formula; space group; theory; result
La2YZn2Ga2; R-3m; r2SCAN meta-GGA; "modulus of the gallium nuclear quadrupole coupling e²Qq/h 7.86 MHz; highest Ga NQR frequency 3.93 MHz"
Sc2GaC MAX phase; -; r2SCAN meta-GGA; "modulus of the gallium nuclear quadrupole coupling e²Qq/h 83.9 MHz; highest Ga NQR frequency 41.9 MHz; EFG Vzz (C) 0.51 ×10²¹ V/m²; asymmetry parameter of the electric field gradient at C 0.00"
cubic CoAl2S4; Fd-3m; r2SCAN meta-GGA; "modulus of the aluminum nuclear quadrupole coupling e²Qq/h 0.537 MHz; highest Al NQR frequency 0.160 MHz; EFG Vzz (S) 2.18 ×10²¹ V/m²; asymmetry parameter of the electric field gradient at S 0.02; modulus of the sulfur nuclear quadrupole coupling e²Qq/h 3.65 MHz; highest S NQR frequency 1.83 MHz"
tetragonal LaPdBi2; I4/mmm; r²SCAN+rVV10; "modulus of the palladium nuclear quadrupole coupling e²Qq/h 49.2 MHz; highest Pd NQR frequency 14.8 MHz"
monoclinic RbYb(SO4)2; P2/c; r2SCAN meta-GGA; "modulus of the sulfur nuclear quadrupole coupling e²Qq/h 4.78 MHz; highest S NQR frequency 2.70 MHz"
tetragonal ZrNb2Mn3; P4/mmm; r2SCAN meta-GGA; "modulus of the niobium nuclear quadrupole coupling e²Qq/h 22.5 MHz; highest Nb NQR frequency 3.75 MHz"
tetragonal ScNi4Cu2; I4/mmm; r2SCAN meta-GGA; "modulus of the nickel nuclear quadrupole coupling e²Qq/h 15.3 MHz; highest Ni NQR frequency 7.74 MHz; EFG Vzz (Cu) -0.74 ×10²¹ V/m²; asymmetry parameter of the electric field gradient at Cu 0.00; modulus of the copper nuclear quadrupole coupling e²Qq/h 3.91 MHz; highest Cu NQR frequency 1.96 MHz"
tetragonal PdBi4; P4/nbm; r²SCAN+rVV10; "modulus of the bismuth nuclear quadrupole coupling e²Qq/h 124 MHz; highest Bi NQR frequency 20.2 MHz"
triclinic C12H10ClIN2; P-1; r²SCAN+rVV10; "modulus of the chlorine nuclear quadrupole coupling e²Qq/h 68.1 MHz; highest Cl NQR frequency 34.1 MHz"
Zr2GaAl5; Pbam; r2SCAN meta-GGA; "modulus of the gallium nuclear quadrupole coupling e²Qq/h 26.3 MHz; highest Ga NQR frequency 13.2 MHz"
CsGaS3; P21/c; r²SCAN+rVV10; "modulus of the gallium nuclear quadrupole coupling e²Qq/h 8.37 MHz; highest Ga NQR frequency 4.61 MHz"
CsLiAuSb; R3m; r²SCAN+rVV10; "modulus of the lithium nuclear quadrupole coupling e²Qq/h 0.243 MHz; highest Li NQR frequency 0.121 MHz; EFG Vzz (Sb) -16.0 ×10²¹ V/m²; asymmetry parameter of the electric field gradient at Sb 0.00; modulus of the antimony nuclear quadrupole coupling e²Qq/h 210 MHz; highest Sb NQR frequency 62.9 MHz"